r²SCAN gives Ca₂C₂H (C2/c, no. 15) a principal EFG component Vzz at the Ca site of -2.39 ×10²¹ V/m², an asymmetry parameter η of the Ca EFG tensor of 0.72, a modulus of the calcium nuclear quadrupole coupling e²Qq/h of 2.36 MHz, a frequency of the uppermost Ca NQR line of 0.478 MHz, a principal EFG component Vzz at the C site of -6.06 ×10²¹ V/m² and an asymmetry parameter η of the C EFG tensor of 0.12. r²SCAN predicts that Y2MnRh3Ge4 (P-4m2) has a principal EFG component Vzz at the Y site of 2.99 ×10²¹ V/m², an asymmetry parameter η of the Y EFG tensor of 0.26, a principal EFG component Vzz at the Mn site of 1.21 ×10²¹ V/m², an asymmetry parameter η of the Mn EFG tensor of 0.65, a modulus of the manganese nuclear quadrupole coupling e²Qq/h of 9.63 MHz and a frequency of the uppermost Mn NQR line of 2.70 MHz. r²SCAN predicts that Rb3Sc(OH)6 (R-3c) has a principal EFG component Vzz at the H site of 4.66 ×10²¹ V/m², an asymmetry parameter η of the H EFG tensor of 0.01, a modulus of the hydrogen nuclear quadrupole coupling e²Qq/h of 0.322 MHz and a frequency of the uppermost H NQR line of 0.242 MHz. r2SCAN+U predicts that Rb₃Ac₃PuO₈ (R3̄m, no. 166) has a principal EFG component Vzz at the Rb site of -7.05 ×10²¹ V/m², an asymmetry parameter η of the Rb EFG tensor of 0.10, a modulus of the rubidium nuclear quadrupole coupling e²Qq/h of 22.8 MHz, a frequency of the uppermost Rb NQR line of 11.4 MHz, a principal EFG component Vzz at the Ac site of 56.5 ×10²¹ V/m² and an asymmetry parameter η of the Ac EFG tensor of 0.38.